With PBEsol on HSE06 geometries, we obtain for S on O's site next to Sr on Hf's site in monoclinic HfO2 in P21/c (charge +1, spin 1/2, on the O site with 3 Hf at a mean 2.08 Å, about C1 symmetry, nucleus: Hf with 6 O at 2.02 to 2.21 Å and 1 S at 2.49 Å, 2.49 Å from the atom with the most spin) (remark: this charge is never the stable one; the isotropic part lacks core polarization) an isotropic ¹⁷⁷Hf hyperfine coupling a of -9.23 MHz and an axial ¹⁷⁷Hf hyperfine coupling b (A∥ = a + 2b) of -0.65 MHz.

Calculations on Ga at a substitutional site adjacent to Al at a substitutional site in diamond-cubic germanium (M_tot = 1 μ_B at q = -1, M_tot = 0 μ_B at q = -2) with HISS + one-dimensional multiphonon theory with HSE06 coupling (remark: the pair isn't bound at some charges; other routes probably dominate; such values missed their lab check badly, and real capture can be far faster) yield a direct multiphonon capture cross-section at 300 K (electron capture at charge -1) of 2.9e-19 cm².

Calculations on the decomposition of SiHCH3* to SiCH3* and H* on the Sc/Si-terminated (010) surface of ScSi indexed with c < a < b with RPBE//rev-vdW-DF2 yield an activation barrier from the adsorbed reactant of 0.54 eV.

With r²SCAN+rVV10, we obtain for a polar o-phase (Pca21) HfO2 (001) film with 6 layers of metal ions and vacuum on both sides (polar axis along c, 1×2 supercell (52 Å²) with 2 OH⁻ adsorbed on the positive surface and 2 H⁺ on the negative surface, 2 Sm substituting for Hf and 1 oxygen vacancy, dopants in the outermost cation layer of the negative polar surface) (remark: not checked against measurements) a solution energy (taking up bixbyite Sm2O3 and giving off monoclinic HfO2) of -0.612 eV per Sm.

With r²SCAN ΔSCF on r²SCAN+rVV10 geometries, we obtain for an O atom (bonded to H and O; donating an H bond to O) of intact adsorbed H2O2 on hydroxylated monoclinic ZrO2(-111), with 4.5 bridging OH per nm² (coverage 0.75 per nm²) (remark: its lab check passed, but had no case like this; at best metastable, as a reacted form is lower; a bond of the surface opens; less sure, as electrons probably drifted into a level that the hole pulls down) a core-level O 1s binding energy (from the vacuum level of the adsorbate-free surface, calibrated to one measured line) of 537.79 eV, a core-level O 1s binding-energy shift (relative to the substrate's own line) of 3.13 eV and a final-state (screening) part of the O 1s shift (relative to the substrate's own line) of 1.37 eV.

With HSE06 on r²SCAN+rVV10 geometries, we obtain for Cr-doped rocksalt GaN with 16.7% of the cation sites substituted (relaxed lattice parameters and positions (zero stress), one Ga40Cr8N48 SQS, no configurational averaging) (remark: this method missed its lab check; an electronic state is unsure) a calculated band gap (counting any defect levels) of 2.4 eV.

Calculations on an ordered monolayer of the sulfonic acid C12H26O3S (R-SO3H → RSO3* + ½ H2, R = dodecyl) on clean RuAl(110) surface with r²SCAN+rVV10 on rev-vdW-DF2 geometries (remark: not checked against measurements; r2SCAN+rVV10's magnetism here may be an artefact; a small difference, which magnifies errors) yield a reaction energy per added molecule (on going from 3.19 to 3.99 per nm², negative if favourable) of -2.6 eV.

With HISS, we obtain for substitutional Sc on the La site in hexagonal lanthanum oxide (M_tot = 1 μ_B at q = +1, M_tot = 0 μ_B at q = 0) (remark: the host itself traps this carrier about as well; this method missed its lab check) a transition level above valence band (+1/0) of 1.12 eV and a transition level below conduction band (+1/0) of 4.78 eV.